Simulation summary

PBEsol ΔSCF on r2SCAN+rVV10 geometries gives a surface Rh atom (bonded to 9 Rh, and to O of the adsorbate; 0.1 Å above the adsorbate-free surface's top heavy atom) beside intact adsorbed SiMe3(OMe) on clean Rh(111) (coverage 1.01 per nm²) (remark: its lab check passed, but had no case like this) a Rh 3d5/2 binding energy (referenced to the Fermi level, calibrated to one measured line) of 306.91 eV and a Rh 3d5/2 core-level shift with respect to the substrate line of -0.31 eV.